First-principles data

With r2SCAN+rVV10, we obtain for the ligand transfer O* + WOF4 → O-WOF3* + F*, which hands F to a top Si atom (originally bonded to 4 O) on amorphous SiO$_2$ presenting 1.4 free OH per nm² (1.45 nm² slab cell) (remark: not checked against measurements; a higher saddle may lie on the way; one patch of a glass that a learned potential made; the site is in a strained three-membered ring; the surface is metastable, as it has a lower form) a reaction barrier with respect to the adsorbed reactant of 0.89 eV, a saddle-point energy relative to the separated reactants of -0.22 eV, a backward reaction barrier of 1.89 eV and an overall activation barrier (maximum energy increase from any state to a subsequent one) of 0.89 eV.